| Crystal | System | Functional | d_min(Co-Cu) [Å] | Q_Bader of solute Co [e] | GB expansion along the plane normal, referenced to the clean GB [Å] | Magnetic moment of the Co solute [Bohr magnetons] |
|---|---|---|---|---|---|---|
| Co solute at the fcc Cu Σ5 (001) twist boundary | dopant on Cu site, 3.13 dopant atoms/nm² | r²SCAN | 2.58 | 0.24 | 0.00 | 1.93 |